crystal & space group & system & theory & result \\
\hline
ZnIn2SnO6 & R3 & - & r2SCAN & depth of the self-trapped hole's level 0.93 eV; hole self-trapping energy 0.36 eV \\
L12 Mn3Sb & Pm-3m & - & r2SCAN & shear modulus 43 GPa; Young's modulus 107 GPa \\
CaLuIr4 & F-43m & - & r2SCAN & mean energy of a set of vacancies 1.78 eV \\
Mn2Ge & Pnma & - & r2SCAN & density 6.71 g/cm³; energy above competing phases 11 meV/atom; cohesive energy 3.61 eV/atom; states at Fermi level 0.60 per eV per atom \\
Ca2HfO4 & Pbam & - & r2SCAN & shear modulus 76 GPa; Young's modulus 192 GPa \\
BiMgVO5 & P21/c & - & r2SCAN+U & volume 13.9 Å³/atom \\
alpha-potassium tetrabromozincate & - & - & an optimally tuned hybrid (PBE-based) & tuned share of exact exchange at short range 49.3 %; spread of the Wannier function that it's tuned on 1.78 Å² \\
Ag3BiTe4 & I-42m & (103) slab & r2SCAN+rVV10 & surface energy 0.33 J/m2 \\